compound; space group; case; functional; remark; result
indium gallium zinc oxide; P2/m, No. 10; complex of a tin atom occupying an indium lattice site and a zinc antisite on the gallium site (Sn(In)–Zn(Ga)), Ga and Zn ordered in rows, charge +1, spin 1/2, on the In site with 6 O at a mean 2.19 Å, about Cs symmetry, nucleus: O with 1 Zn at 2.00 Å and 3 In at 2.16 to 2.17 Å, 2.89 Å from the atom with the most spin, mean of 2 alike; r2SCAN on HSE06 geometries; the sign means little, as η is near 1; ¹⁷O quadrupole coupling constant 0.60 MHz
quartz (silicon(IV) oxide); P3_221, No. 154; magnesium atom occupying a silicon lattice site (Mg(Si)), charge -1, spin 1/2, about C1 symmetry, nucleus: O with 2 Si at 1.61 to 1.62 Å, 2.58 Å from the atom with the most spin; r2SCAN on HSE06 geometries; HSE06, which gave the structure, may spread the hole too far; "¹⁷O quadrupole coupling constant -5.00 MHz; Voronoi spin population of the atom 0.054 electrons"
m-zirconium(IV) oxide; -; copper atom occupying a zirconium lattice site (Cu(Zr)), charge 0, spin 1/2, about C1 symmetry, nucleus: O with 1 Cu at 1.86 Å and 2 Zr at 2.14 to 2.20 Å, 2.77 Å from the atom with the most spin; r2SCAN on HSE06 geometries; -; "¹⁷O quadrupole coupling constant -6.87 MHz; Voronoi spin population of the atom 0.034 electrons"
beta-Ga2O3; C2/m; Zn on Ga's site, charge 0, spin 1/2, on the Ga site with 4 O at a mean 1.84 Å, about Cs symmetry, nucleus: O with 1 Zn at 2.02 Å and 2 Ga at 2.04 to 2.05 Å, with the most spin; r2SCAN on HSE06 geometries; -; "¹⁷O quadrupole coupling constant -11.2 MHz; Voronoi spin population of the atom 0.747 electrons"
zincite (zinc monoxide); -; selenium atom occupying an oxygen lattice site (Se(O)), charge +1, spin 1/2, about C1 symmetry, nucleus: O with 4 Zn at 1.92 to 2.00 Å, 3.25 Å from the atom with the most spin; r2SCAN on HSE06 geometries; -; "¹⁷O quadrupole coupling constant -1.23 MHz; Voronoi spin population of the atom 0.036 electrons"
bixbyite In2O3; Ia-3; interstitial F next to interstitial F, charge -1, spin 1/2, about C1 symmetry, nucleus: O with 3 In at 2.13 to 2.26 Å and 1 F at 2.31 Å, with the most spin; r2SCAN on HSE06 geometries; -; "¹⁷O quadrupole coupling constant -12.3 MHz; Voronoi spin population of the atom 0.811 electrons"
monoclinic HfO2; P21/c; Mn on Hf's site, charge -2, spin 5/2, about C1 symmetry, nucleus: O with 2 Hf at 1.96 to 2.05 Å and 1 Mn at 2.09 Å, 2.09 Å from the atom with the most spin; r2SCAN on HSE06 geometries; -; "¹⁷O quadrupole coupling constant 0.39 MHz; Voronoi spin population of the atom 0.058 electrons"
ordered Hf0.5Zr0.5O2; Pc, No. 7; aluminum atom occupying a hafnium lattice site (Al(Hf)), polar orthorhombic phase, Hf and Zr in alternate (001) planes, charge +1, spin 1, about C1 symmetry, nucleus: O with 1 Al at 1.88 Å and 2 Zr at 2.06 to 2.22 Å, 2.61 Å from the atom with the most spin; HSE06; "a lower, rearranged state exists; the sign means little, as η is near 1"; "¹⁷O quadrupole coupling constant -2.18 MHz; asymmetry parameter η 0.97"
hafnium(IV) silicate; I4_1/amd, No. 141; complex of a nitrogen atom occupying an oxygen lattice site and a hydrogen interstitial (N(O)–H(i)), charge -1, spin 1/2, about C1 symmetry, nucleus: O with 1 Si at 1.61 Å and 2 Hf at 2.18 Å, 2.18 Å from the atom with the most spin; HSE06; "this charge is never the stable one; the sign means little, as η is near 1"; "¹⁷O quadrupole coupling constant -2.73 MHz; asymmetry parameter η 1"
corundum (aluminum(III) oxide); -; copper atom occupying an aluminum lattice site (Cu(Al)), charge +1, spin 1/2, about C1 symmetry, nucleus: O with 3 Al at 1.87 to 1.99 Å and 1 Cu at 1.92 Å, 1.92 Å from the atom with the most spin; r2SCAN on HSE06 geometries; -; "¹⁷O quadrupole coupling constant -6.03 MHz; Voronoi spin population of the atom 0.105 electrons"
rutile germanium(IV) oxide; P4_2/mnm, No. 136; complex of a nitrogen atom occupying an oxygen lattice site and a hydrogen interstitial (N(O)–H(i)), charge +1, spin 1/2, about Cs symmetry, nucleus: O with 3 Ge at 1.88 to 1.91 Å, 2.68 Å from the atom with the most spin, mean of 2 alike; r2SCAN on HSE06 geometries; -; "¹⁷O quadrupole coupling constant 7.50 MHz; Voronoi spin population of the atom 0.013 electrons"
rutile TiO2; P42/mnm; F on O's site, charge 0, spin 1/2, about Cs symmetry, nucleus: O with 3 Ti at 1.90 to 2.04 Å, 2.04 Å from the atom with the most spin; r2SCAN on HSE06 geometries; the sign means little, as η is near 1; ¹⁷O quadrupole coupling constant 1.33 MHz
zircon (ZrSiO4); -; vacant zirconium site (Va(Zr)), charge -3, spin 1/2, about Cs symmetry, nucleus: O with 1 Si at 1.63 Å and 2 Zr at 2.13 to 2.32 Å, 2.86 Å from the atom with the most spin, mean of 2 alike; DD-PBE0 on HSE06 geometries; "this charge is never the stable one; the state is in doubt; the sign means little, as η is near 1"; ¹⁷O quadrupole coupling constant 2.93 MHz
hexagonal lanthanum sesquioxide; P-3m1, No. 164; complex of a hydrogen interstitial and an oxygen self-interstitial (H(i)–O(i)), charge 0, spin 1/2, about Cs symmetry, nucleus: O with 1 O at 2.02 Å and 4 La at 2.32 to 2.54 Å, with the most spin; r2SCAN on HSE06 geometries; this charge is never the stable one; "¹⁷O quadrupole coupling constant -7.05 MHz; Voronoi spin population of the atom 0.482 electrons"